Simulation summary

DFT-r2SCAN run on non-crystalline In–Ga–Zn oxide with [In]:[Ga]:[Zn] = 1:1:2, In atom (bonded to 5 O; 2.84 Å from the defect) at interstitial H (charge +1; as a hydroxyl; nearest metals Ga at 2.4 Å, Ga at 2.6 Å, In at 2.8 Å, Zn at 3.1 Å and In at 3.3 Å) (remark: not checked against measurements; a learned potential made the glass; without the cell's charged background, about 0.2 eV higher per unit of positive charge; with the core hole its sign may differ) finished: initial-state ΔBE(In 1s) vs. the In mean in the defect-free film = 0.32 eV, ΔEB(In 1s, initial state) with respect to the same site in the defect-free cell = 0.37 eV
LAK on r2SCAN geometries run on non-crystalline In–Ga–Zn oxide with [In]:[Ga]:[Zn] = 2:1:1, In atom (neighbours O at 2.02, 2.02, 2.13, 2.15 and 2.17 Å; nearest metal Zn at 3.08 Å; 2.52 Å from the defect) at interstitial H (charge +1; as a hydroxyl; nearest metals In at 2.4 Å, In at 2.5 Å, Ga at 2.6 Å, In at 2.8 Å and In at 3.0 Å) (remark: such values missed their lab check, which had only other elements; a learned potential made the glass) finished: indium-115 quadrupolar coupling C_Q = -221 MHz, EFG asymmetry parameter η = 0.85
optB88-vdW on rev-vdW-DF2 geometries run on bare TiN(100) surface, ordered monolayer of the thiol C11H24OS (R-SH → RS* + ½ H2, R = 11-hydroxyundecyl), 4.48 molecules per nm², 2 per cell (remark: not checked against measurements; noisy by about 0.05 eV) finished: surface work function prior to functionalisation = 3.18 eV
LAK + Landauer transport run on antiphase boundary on (0 1 1) with displacement vector 1/2[1 0 0] in fluorite AuAl2 (remark: the same calculation in r2SCAN missed its lab check on pure metals' clean boundaries) finished: ASR (area-specific resistance) = 0.638 fΩ m², average reflection probability R = 31.5 %, Landauer G/A = 0.4929 ×10¹⁵ S/m²
DFT-r2SCAN run on a Ga dangling bond (backed by three N) near the interface of SiO2 on the polar faces of Al0.25Ga0.75N, 0.6 Å into the Al0.25Ga0.75N from interface 1, the metal face, (0001), of Al0.25Ga0.75N against SiO2, total charge 0, reaction: Ga• + H2 → Ga-H + H (remark: one path at one site in one model; the H2 is bound to the site; the released atom ends up bonded, not free; not checked against measurements) finished: Ea (forward) = 1.24 eV, barrier height for the reverse reaction = 1.06 eV, EFS − EIS = 0.18 eV
rev-vdW-DF2//r2SCAN+rVV10 run on rearranged bare β-Ga₂O₃(010) after HCl adsorption to a coverage of 10.2 nm⁻², reaction HCl(g) → HCl(surface, split or whole), 1.37 nm² cell (remark: not checked against measurements; a rebuilt layer, which a real surface needn't reach) finished: mean reaction energy between zero coverage and this coverage = -1.36 eV, coverage-averaged reaction energy, 7.3 nm⁻² → this coverage = -0.51 eV
DFT-r2SCAN run on O1 Zn1, vanadium atom occupying a zinc lattice site finished: no. of unpaired e⁻ (charge +3) = 0.0, no. of unpaired e⁻ (charge +2) = 1, no. of unpaired e⁻ (charge +1) = 2, m_loc(V), q = +2, PAW-sphere projection = 0.96 μB, m_loc(V), q = +1, PAW-sphere projection = 1.82 μB
DFT-HSE06 run on NbRhP (Pnma), r2SCAN structure, axes b < a < c finished: ballistic-limit conductance per cross-sectional area, current crossing the (111) plane = 0.452 ×10¹⁵ S/m²
PBEsol on HSE06 geometries run on Ga1 N1, cobalt in an interstitial position (Coᵢ), charge +1, spin 1, about C3v symmetry, nucleus: Co with 6 N at 2.13 to 2.41 Å and 6 Ga at 2.26 to 2.56 Å, part of the defect and with the most spin finished: Voronoi spin population of the atom = 1.676 electrons
PBEsol ΔSCF on r2SCAN geometries run on InGaZnO4 (P2/m), Al on Zn's site next to Mg on Zn's site, Ga and Zn ordered in rows, charge +1, atom: O with 1 Al at 1.79 Å, 1 Ga at 1.92 Å and 1 Mg at 2.00 Å, 1.8 Å from the defect (remark: such values missed their lab check) finished: O 1s XPS chemical shift vs. the equivalent site in the defect-free crystal = 0.52 eV, O 1s core-level shift with respect to the site-averaged pristine bulk value = 0.61 eV
LAK + Landauer transport run on Ru at the Σ13 (431)[-111] symmetric tilt grain boundary in bcc Mo, substituting for Mo, 3.95 solute atoms per nm² (remark: the same calculation in r2SCAN missed its lab check on pure metals' clean boundaries; may not be converged) finished: segregation-induced change in GB specific resistance = 0.020 fΩ m², ASR (area-specific resistance) = 0.883 fΩ m², average reflection probability R = 50.1 %, Landauer G/A = 0.5672 ×10¹⁵ S/m²
DFT-r2SCAN run on near-interface oxygen vacancy in a-Al₂O₃/a-InGaZn₄O₇, 3.0 Å into the amorphous Al2O3 from interface 1, at a site bonded to 3 Al, Fermi level at the VBM of amorphous InGaZn4O7, against O2 molecules (remark: one site in one model; not checked against measurements) finished: formation energy of the defect with charge q = 0 = 6.98 eV
LAK run on Se1 Sn3 Zr5 (P6₃/mcm, hexagonal), r2SCAN structure finished: a-axis ρ₀λ figure of merit in the constant-mean-free-path approximation = 48.3 ×10⁻¹⁶ Ω m², product of bulk resistivity and electron mean free path for current along c, with constant mean free path = 22.6 ×10⁻¹⁶ Ω m², product of bulk resistivity and electron mean free path ρ0λ (constant λ, conductivity averaged over directions) = 35.0 ×10⁻¹⁶ Ω m²
r2SCAN on r2SCAN+rVV10 geometries run on a free-standing (111) film of 5 cation layers cut from monoclinic (P21/c) ZrO2, with 1 H2O taken up on each face per 49 Å² cell (remark: not checked against measurements; sensitive to the arrangement of H) finished: absolute value of the vacuum-level discontinuity across the film = 0.00 eV
r2SCAN+rVV10 run on a shorted capacitor of polar (Pca21) HfO2 (001) between N-ended ZrN(111) electrodes, 8 cation planes thick, rock-salt ZrN strained to fit the film, abrupt single-domain model, polarization counted from cubic fluorite, planes counted from the interface that the polarization points away from (remark: not checked against measurements; the electrode is strained by up to 6.9%; an electrode reconstructed) finished: layer-projected DOS at the Fermi energy, cation layer 7 = 0.00043 per eV per cation, layer-projected DOS at the Fermi energy, cation layer 8 = 0.0066 per eV per cation
r2SCAN+rVV10 run on glassy Si₂N₂O, reaction Si-N + H2O → Si-OH + H-N of one molecule with one Si-N bond, at one 1.87 Å bond picked for a low product, with the attacked Si bonded to 1 O and 3 N, and the leaving N to 3 Si at angles of 89° and 153° to the bond, with the molecule beside it, before it reacts (remark: a learned potential made the glass) finished: internuclear distance r between the attacked silicon and the leaving nitrogen = 1.87 Å, Si(attacked)–O(molecule) distance = 4.05 Å, r(O_mol···H_transferred) = 0.98 Å, distance between the leaving N and the transferred H = 5.08 Å